compound	symmetry	case	theory	remark	result
Y$_{3}$Ge$_{7}$ (110)	Cmmm	half a layer of Ge termination above Ge and Ge	DFT-r2SCAN	-	mean in-plane tensile surface stress 1.8 N/m
brownmillerite Ca$_{2}$Al$_{2}$O$_{5}$	-	aluminum on the calcium site (AlCa), in the growth regime where the defect forms most readily	r2SCAN with HSE06 band edges	-	charge-state +1 formation energy (E$_{F}$ at the VB maximum) -1.58 eV; charge-state -1 formation energy (E$_{F}$ at the VB maximum) 7.95 eV
Ca2N	R-3m	(0001) surface, ending in Ca over N	r2SCAN+rVV10	-	E$_{surf}$ 0.57 J/m2
α-quartz SiO2	P3221	B on Si's site next to Hf on Si's site	DFT-HSE06	the host may rearrange around B_Si–Hf_Si(+1)	transition level ε(+1/0) measured from the VBM 0.35 eV; transition level ε(+1/0) measured down from the CBM 7.43 eV
ordered Mg$_{0.8}$Zn$_{0.2}$O	C2/m	hydrogen interstitial (H$_\text{i}$), in the growth regime where the defect forms most readily	r2SCAN with HSE06 band edges	-	formation energy (E$_{F}$ = E$_{g}$/2) 2.06 eV
ZnBe$_{2}$S$_{3}$	Fdd2	substitutional aluminum impurity at the beryllium site (AlBe), Wyckoff position 8a at (0, 0, 0.5), chemical potentials most favourable to the defect	r2SCAN with HSE06 band edges	further charges may be stable	charge-state +1 formation energy (E$_{F}$ at the VB maximum) -2.06 eV; charge-state -1 formation energy (E$_{F}$ at the VB maximum) 5.77 eV; charge-state -2 formation energy (E$_{F}$ at the VB maximum) 10.64 eV
monoclinic ZrO$_{2}$	-	complex formed by a substitutional strontium impurity at the zirconium site and a substitutional tantalum impurity at the zirconium site (SrZr–TaZr)	DFT-r2SCAN	the host may rearrange around Sr_Zr–Ta_Zr(+1)	metastable transition level ε(+1/0) measured from the VBM 0.34 eV
diamond (C)	-	oxygen interstitial (O$_\text{i}$), in the growth regime where the defect forms most readily	r2SCAN with HSE06 band edges	further charges may be stable	charge-state 0 formation energy (E$_{F}$ at the VB maximum) 9.50 eV